Task: estimate the r2SCAN+rVV10//rev-vdW-DF2 result for the reaction CNH2* → CNH* + H* on Ni/Si-terminated NiSi(111) (remark: the same calculation in rev-vdW-DF2 missed its lab check).
Answer: forward barrier E_a,fwd, referenced to the adsorbed reactant 0.87 eV

Q: What does rev-vdW-DF2 give for surface-bound CH₃CH₂CH₂CH₂ on silicon-terminated C54-TiSi₂(111) (remark: this method missed its lab check)?
A: The formation energy referenced to gas-phase CH₄ and H₂ is 1.99 eV.

Q: What does DFT (r2SCAN) give for MgAlSi [Pnma] (r2SCAN structure, axes b < a < c)?
A: The a-axis ρ₀λ figure of merit in the constant-mean-free-path approximation is 38.6 ×10⁻¹⁶ Ω m², the ρλ along the b axis at constant λ is 10.0 ×10⁻¹⁶ Ω m², the c-axis ρ₀λ figure of merit in the constant-mean-free-path approximation is 12.9 ×10⁻¹⁶ Ω m² and the constant-mean-free-path ρλ (harmonic mean over the three principal axes) is 14.8 ×10⁻¹⁶ Ω m².

Q: What does scalar-relativistic LDA give for an isolated pair of neutral As and Bi atoms (lowest electronic state found, classical scattering by the repulsive part of the potential, by centre-of-mass energy) (remark: not checked against measurements)?
A: The σ_m at 100 eV is 5.07 Å², the σ_m at 300 eV is 3.30 Å², the σ_m at 1000 eV is 1.89 Å² and the σ_m at 3000 eV is 1.04 Å².

Task: estimate the HSE06 on r2SCAN geometries result for a Zn atom (bonded to 4 O at 1.99 to 2.04 Å) in amorphous phase of In-Ga-Zn-O with 1:1:2 cation stoichiometry (defect-free, melt-quenched sample 3) (remark: such values missed their lab check; a learned potential made the glass).
Answer: ⁶⁷Zn quadrupolar coupling constant C_Q 24.7 MHz

Task: estimate the r2SCAN+rVV10 result for WCl₆ adsorbed on Ir(111)-(2×2)-O with 0.25 ML O in fcc hollows (coverage 0.98 per nm², reacted: split into WCl5 (on Ir and O) and Cl (on Ir), 1 W-Cl bond opened) (remark: not checked against measurements; other products may be lower).
Answer: reactive adsorption energy from the gas (negative if exothermic) -3.83 eV

Q: What does r2SCAN-D4//ωB97X-D3(BJ) give for the process e⁻ + Al(SiH₃)Cl₂ → AlCl₂⁻ + SiH₃ (DEA, gas phase) (remark: not checked against measurements)?
A: The thermochemical threshold at 0 K is 0.69 eV.

Q: What does CCSD(T)//ωB97X-D3(BJ) give for the TeS + S⁻ channel of DEA to gaseous TeS₂ (remark: not checked against measurements; spin-contaminated)?
A: The thermochemical threshold at 0 K is 0.49 eV.

Q: What does transition-state theory on rev-vdW-DF2//r2SCAN+rVV10 give for RuO4 adsorbed on a full inhibitor layer of pivalic acid (bound by tBuCOOH + OH* → C5H9O2* + H2O; 0.7 per nm²) on methylated amorphous SiO₂ with 2.8 Si-CH₃/nm² and 1.4 OH/nm² (model of SiOCH) (lateral cell area: 1.45 nm²) (remark: not checked against measurements; one patch of a glass that a learned potential made; the slab may have a lower form; with estimated vibrations)?
A: The Arrhenius activation energy for molecular desorption (250 °C) is 0.35 eV, the log10 k_des (k_des in s⁻¹) for desorption of the intact molecule at 150 °C is 11.3, the log10 k_des (k_des in s⁻¹) for desorption of the intact molecule at 250 °C is 12.1 and the log10 k_des (k_des in s⁻¹) for desorption of the intact molecule at 350 °C is 12.6.

Q: What does HSE06 + Boltzmann transport with a constant mean free path give for orthorhombic Li₂La₂Si₃ [Cmcm] (geometry optimized at the r²SCAN level, axis convention a < c < b) (remark: not checked against measurements)?
A: The [ρ(B) − ρ(0)]/ρ(0) (orbital, B ⊥ J, mean of three axes, Bλ = 100 T nm) is 10 %, the [ρ(B) − ρ(0)]/ρ(0) (orbital, B ⊥ J, mean of three axes, Bλ = 1000 T nm) is 250 %, the longitudinal orbital MR (three-axis average, field × mean free path = 100 T nm) is 4.6 % and the longitudinal orbital MR (three-axis average, field × mean free path = 1000 T nm) is 51 %.

Q: What does r2SCAN+rVV10 on rescaled rev-vdW-DF2 geometries give for substitutional Br at a site 3.1 Å below the W(100) surface (remark: the same calculation in rev-vdW-DF2 missed its lab check on pure metals)?
A: The E_sub (Br from HBr(g) − ½H₂(g), W to W(s)) is 5.35 eV.

Task: estimate the r2SCAN + spin-orbit coupling + Boltzmann transport with a constant mean free path result for cubic Li₂RhIn [F-43m] (geometry optimized at the r²SCAN level) (remark: not checked against measurements).
Answer: [ρ(B) − ρ(0)]/ρ(0) (orbital, B ⊥ J, mean of three axes, Bλ = 100 T nm) 0.54 %, [ρ(B) − ρ(0)]/ρ(0) (orbital, B ⊥ J, mean of three axes, Bλ = 1000 T nm) 21 %, longitudinal orbital MR (three-axis average, field × mean free path = 100 T nm) 0.17 % and longitudinal orbital MR (three-axis average, field × mean free path = 1000 T nm) 5.0 %

Q: What does r2SCAN-D4//ωB97X-D3(BJ) give for gaseous ZrOCl2 (name: dichlorooxozirconium) (remark: not checked against measurements)?
A: The ionisation energy (vertical) is 10.79 eV, the adiabatic ionisation potential (AIP) is 10.34 eV, the vertical electron affinity is 1.93 eV, the EA_adiab is 2.11 eV and the vertical detachment energy of the anion is 2.22 eV.

Task: estimate the rev-vdW-DF2 result for tungsten replacing one aluminum atom in the outermost layer of the (110) surface of IrAl terminated by aluminum and iridium.
Answer: W z-coordinate relative to the top atoms of the clean slab (positive towards vacuum) -0.12 Å, displacement Δr of W from its nominal lattice site 0.12 Å, nearest-neighbor W–Ir distance 2.62 Å, nearest-neighbor W–Al distance 2.99 Å, W Bader charge 0.95 e and max. host atom displacement 0.16 Å

Q: What does LAK + Boltzmann transport with a constant relaxation time give for cubic LiMgPdSb [F-43m] (geometry optimized at the r²SCAN level) (remark: the same calculation in r2SCAN missed its lab check on Hall coefficients for a constant mean free path; the lattice has imaginary phonons at 295 K in one or more functionals)?
A: The ordinary R_H (295 K, B → 0) is 32.8 ×10⁻¹⁰ m³/C.

Q: What does RPBE//PBE0-D3(BJ) give for the gas-phase reaction SiH3Cl → SiH2 + HCl (remark: not checked against measurements)?
A: The enthalpy change for the reaction at 298 K is 292.8 kJ mol⁻¹.